crystal, symmetry, system, functional, result
InVO4, Cmcm, -, r2SCAN meta-GGA, softest optical mode frequency at q = 0 (negative if unstable) 107.7 cm^-1
tetragonal AlBGa2N4, "P-42m, no. 111", under biaxial strain of +0.75% in the (001) plane, PBEsol+D3, atomic volume 9.8 Å^3/atom
orthorhombic F5Rb2Sb, "Cmcm, no. 63", -, GW (G0W0@r2SCAN), calculated energy gap 7.86 eV
tetragonal Cd2HgMgS4, "I-42m, no. 121", -, B3LYP+SOC, calculated smallest valence-to-conduction band gap at the same k-point 2.434 eV